DFT results

ZrVS4 [Pc], (010) surface, 6.0 Å film
functional: HSE03
remark: doubtful: it includes the strain energy of another functional's geometry
specific surface energy: 0.24 J/m^2

BaAg4As2 [P42/mnm], (001) surface, 6.4 Å film
functional: GGA-PBEsol
specific surface energy: 0.82 J/m^2

RhIrW₂ [I4/mmm, #139], (100)-oriented surface, 5.8 Å film
functional: HSEsol
remark: doubtful: it includes the strain energy of another functional's geometry
specific surface energy: 4.04 J/m^2

PdCoY₄ [C2/c, #15], (110)-oriented surface, 12.7 Å film
functional: r2SCAN+rVV10
specific surface energy: 1.08 J/m^2

ordered NaCl₀.₈Br₀.₂ [C2/m, #12], (010)-oriented surface, 8.0 Å film
functional: HSE06
specific surface energy: 0.31 J/m^2

Pd₂LaMgGe₂ [P3̄m1, #164], (101̄0)-oriented surface, 15.0 Å film
functional: SevenNet-l3i5 (machine-learned potential)
specific surface energy: 1.09 J/m^2

In₃Se₄ [C2/m, #12], (010)-oriented surface, 9.9 Å film
functional: r²SCAN
specific surface energy: 0.31 J/m^2

Ni₂Fe [Cmcm, #63], (001)-oriented surface, 5.2 Å film
functional: HSE06
remark: doubtful: it includes the strain energy of another functional's geometry
specific surface energy: 2.11 J/m^2

GaCuV₂ [P2₁/m, #11], (010)-oriented surface, 7.8 Å film
functional: GGA-PBEsol
specific surface energy: 2.16 J/m^2

WSrO₄ [P2/c, #13], (010)-oriented surface, 5.8 Å film
functional: r²SCAN
remark: doubtful: it includes the strain energy of another functional's geometry
specific surface energy: 0.47 J/m^2

ZnRu₄Ti₅ [P4/mmm, #123], (110)-oriented surface, 8.6 Å film
functional: r2SCAN+rVV10
remark: doubtful: it includes the strain energy of another functional's geometry
specific surface energy: 2.83 J/m^2

Ti4NbGa3 [I4/mmm], (100) surface, 4.4 Å film
functional: GGA-PBEsol
specific surface energy: 1.87 J/m^2